With PET-OMat-S (machine-learned potential), we obtain for a neutral vacant Ti site in FeV3Ti2 (R-3m) (relative to the pure elements, supercell of 24 atoms) a defect formation energy of 4.0 eV.

Experiment gives bulk Zr3Sn (A15, Pm-3n) a band gap of 0 eV (a metal, no gap). Calculations on the (111) surface of Zr3Sn (Pm-3m) (7.6 Å film) with DFT-HSE06 yield a calculated band gap of 0.0 eV.

Calculations on a substitutional Bi impurity at the Ta site (site 1 of 2) in TiTa2SiC4 (P3m1) (1 of 8 replaced) with r²SCAN+SOC yield a substitution energy of 4.9 eV.

Calculations on Sn3Ge3Se3STe2 (Cm) with SG4 (remark: doubtful: it includes the strain energy of another functional's geometry) yield an energy of formation of -0.3 eV per atom.

With DFT-r2SCAN, we obtain for a (001) film of Ti2Rh3 (about 8 Å thick, with Co for the outermost Rh) (remark: doubtful) a density of states within about 0.2 eV of the Fermi level of 0.475 states/eV per atom, a spin polarisation near the Fermi level of 27.80 % and a largest spin moment on one atom of 1.452 μB.

Calculations on neutral antisite Al on the Y sublattice in AlScYMg (F-43m) (relative to the pure elements, supercell of 32 atoms) with r²SCAN-L (remark: doubtful: it includes the strain energy of another functional's geometry) yield a defect formation energy of 1.1 eV.

Calculations on CoPt2Cu (I4/mmm) with PBEsol+DMFT yield a largest lasting moment of a d shell in the paramagnet of 1.739 μB and a largest instantaneous moment of a d shell of 1.961 μB.

With DFT-r2SCAN, we obtain for the AlGa2Sr(010) surface (Pnma) (film thickness 10.4 Å) a mean distance to the nearest neighbour of 2.716 Å, a distance between the film's outermost nuclei of 8.551 Å and a shortest distance between two atoms of 2.467 Å.